{"compound": "Ti4WRh3", "space_group": "P4/mmm", "method": "r²SCAN", "average volume of titanium atoms by Bader partitioning [Å3]": 9.6, "average volume of tungsten atoms by Bader partitioning [Å3]": 21.1, "average volume of rhodium atoms by Bader partitioning [Å3]": 20.2}
{"compound": "Ta2NbB2", "space_group": "P4/mbm", "method": "r²SCAN", "average volume of tantalum atoms by Bader partitioning [Å3]": 13.5, "average volume of niobium atoms by Bader partitioning [Å3]": 14.0, "average volume of boron atoms by Bader partitioning [Å3]": 11.0}
{"compound": "Rh2TiIn", "space_group": "P4/mmm", "method": "r²SCAN", "average volume of rhodium atoms by Bader partitioning [Å3]": 18.8, "average volume of titanium atoms by Bader partitioning [Å3]": 9.0, "average volume of indium atoms by Bader partitioning [Å3]": 16.1}
{"compound": "Mg2Ag2Zn3", "space_group": "C2/m", "method": "r²SCAN", "average volume of magnesium atoms by Bader partitioning [Å3]": 6.9, "average volume of silver atoms by Bader partitioning [Å3]": 25.7, "average volume of zinc atoms by Bader partitioning [Å3]": 18.7}
{"compound": "Ag6In3Ga2", "space_group": "P-1", "method": "r²SCAN", "average volume of silver atoms by Bader partitioning [Å3]": 19.7, "average volume of indium atoms by Bader partitioning [Å3]": 21.5, "average volume of gallium atoms by Bader partitioning [Å3]": 17.4}
{"compound": "KTl2TaS4", "space_group": "Pmn2_1", "method": "r2SCAN+rVV10", "average volume of potassium atoms by Bader partitioning [Å3]": 22.6, "average volume of thallium atoms by Bader partitioning [Å3]": 32.7, "average volume of tantalum atoms by Bader partitioning [Å3]": 15.0, "average volume of sulfur atoms by Bader partitioning [Å3]": 36.2}
{"compound": "CsBiCuBr6", "space_group": "P1", "method": "r2SCAN+U+rVV10", "average volume of cesium atoms by Bader partitioning [Å3]": 38.9, "average volume of bismuth atoms by Bader partitioning [Å3]": 21.9, "average volume of copper atoms by Bader partitioning [Å3]": 12.6, "average volume of bromine atoms by Bader partitioning [Å3]": 37.6}
{"compound": "AgPtAuO4", "space_group": "Imma", "method": "r²SCAN", "average volume of silver atoms by Bader partitioning [Å3]": 20.4, "average volume of platinum atoms by Bader partitioning [Å3]": 12.6, "average volume of gold atoms by Bader partitioning [Å3]": 17.5, "average volume of oxygen atoms by Bader partitioning [Å3]": 11.2}
{"compound": "Fe4Ir3Pd", "space_group": "Pmmm", "method": "r²SCAN", "average volume of iron atoms by Bader partitioning [Å3]": 9.7, "average volume of iridium atoms by Bader partitioning [Å3]": 17.6, "average volume of palladium atoms by Bader partitioning [Å3]": 15.7}
{"compound": "Rb4AmO4", "space_group": "C2/m", "method": "r²SCAN", "average volume of rubidium atoms by Bader partitioning [Å3]": 27.8, "average volume of americium atoms by Bader partitioning [Å3]": 17.0, "average volume of oxygen atoms by Bader partitioning [Å3]": 16.5}
{"compound": "SrCa2N", "space_group": "R-3m", "method": "r2SCAN+rVV10", "average volume of strontium atoms by Bader partitioning [Å3]": 60.5, "average volume of calcium atoms by Bader partitioning [Å3]": 17.1, "average volume of nitrogen atoms by Bader partitioning [Å3]": 24.0}
{"compound": "ScMg2HfPd4", "space_group": "R-3m", "method": "r²SCAN", "average volume of scandium atoms by Bader partitioning [Å3]": 10.7, "average volume of magnesium atoms by Bader partitioning [Å3]": 5.7, "average volume of hafnium atoms by Bader partitioning [Å3]": 13.7, "average volume of palladium atoms by Bader partitioning [Å3]": 25.0}
{"compound": "Co3RhPt4", "space_group": "Pmma", "method": "r²SCAN", "average volume of cobalt atoms by Bader partitioning [Å3]": 10.1, "average volume of rhodium atoms by Bader partitioning [Å3]": 13.6, "average volume of platinum atoms by Bader partitioning [Å3]": 16.6}
{"compound": "Sr2IrPt3Sb4", "space_group": "P-4m2", "method": "r²SCAN", "average volume of strontium atoms by Bader partitioning [Å3]": 19.0, "average volume of iridium atoms by Bader partitioning [Å3]": 25.1, "average volume of platinum atoms by Bader partitioning [Å3]": 25.8, "average volume of antimony atoms by Bader partitioning [Å3]": 22.8}
{"compound": "Ho3Rh9Sn3Si2", "space_group": "P-62m", "method": "r²SCAN", "average volume of holmium atoms by Bader partitioning [Å3]": 14.7, "average volume of rhodium atoms by Bader partitioning [Å3]": 18.7, "average volume of tin atoms by Bader partitioning [Å3]": 16.9, "average volume of silicon atoms by Bader partitioning [Å3]": 10.7}
{"compound": "Ba2AuZn4Al3", "space_group": "P-4m2", "method": "r²SCAN", "average volume of barium atoms by Bader partitioning [Å3]": 26.3, "average volume of gold atoms by Bader partitioning [Å3]": 27.0, "average volume of zinc atoms by Bader partitioning [Å3]": 22.2, "average volume of aluminum atoms by Bader partitioning [Å3]": 19.0}
{"compound": "Ba4MgU3O12", "space_group": "C2/m", "method": "r2SCAN+U", "average volume of barium atoms by Bader partitioning [Å3]": 23.7, "average volume of magnesium atoms by Bader partitioning [Å3]": 5.4, "average volume of uranium atoms by Bader partitioning [Å3]": 15.3, "average volume of oxygen atoms by Bader partitioning [Å3]": 14.9}
{"compound": "Ti4Ga2CN", "space_group": "P-3m1", "method": "r²SCAN", "average volume of titanium atoms by Bader partitioning [Å3]": 9.7, "average volume of gallium atoms by Bader partitioning [Å3]": 21.5, "average volume of carbon atoms by Bader partitioning [Å3]": 12.8, "average volume of nitrogen atoms by Bader partitioning [Å3]": 11.6}
{"compound": "K2Sr3Mn2(P2O7)3", "space_group": "P2_1", "method": "r2SCAN+U", "average volume of potassium atoms by Bader partitioning [Å3]": 20.9, "average volume of strontium atoms by Bader partitioning [Å3]": 16.8, "average volume of manganese atoms by Bader partitioning [Å3]": 11.8, "average volume of phosphorus atoms by Bader partitioning [Å3]": 2.8, "average volume of oxygen atoms by Bader partitioning [Å3]": 16.3}
{"compound": "ordered Ag3In0.5Ga0.5", "space_group": "P4/mmm", "method": "r²SCAN", "average volume of silver atoms by Bader partitioning [Å3]": 17.9, "average volume of indium atoms by Bader partitioning [Å3]": 18.3, "average volume of gallium atoms by Bader partitioning [Å3]": 15.8}
{"compound": "CaEuRh2Sn4", "space_group": "Amm2", "method": "r²SCAN", "average volume of calcium atoms by Bader partitioning [Å3]": 14.3, "average volume of europium atoms by Bader partitioning [Å3]": 20.1, "average volume of rhodium atoms by Bader partitioning [Å3]": 22.7, "average volume of tin atoms by Bader partitioning [Å3]": 25.5}
{"compound": "CaRhPd2Ga4", "space_group": "R-3m", "method": "r²SCAN", "average volume of calcium atoms by Bader partitioning [Å3]": 15.1, "average volume of rhodium atoms by Bader partitioning [Å3]": 16.6, "average volume of palladium atoms by Bader partitioning [Å3]": 20.4, "average volume of gallium atoms by Bader partitioning [Å3]": 16.9}
{"compound": "Sr3Ca5Mn3Fe5O24", "space_group": "P1", "method": "r2SCAN+U", "average volume of strontium atoms by Bader partitioning [Å3]": 14.6, "average volume of calcium atoms by Bader partitioning [Å3]": 11.3, "average volume of manganese atoms by Bader partitioning [Å3]": 6.7, "average volume of iron atoms by Bader partitioning [Å3]": 6.6, "average volume of oxygen atoms by Bader partitioning [Å3]": 11.8}
{"compound": "LaCo", "space_group": "R-3m", "method": "r2SCAN+rVV10", "average volume of lanthanum atoms by Bader partitioning [Å3]": 31.8, "average volume of cobalt atoms by Bader partitioning [Å3]": 18.6}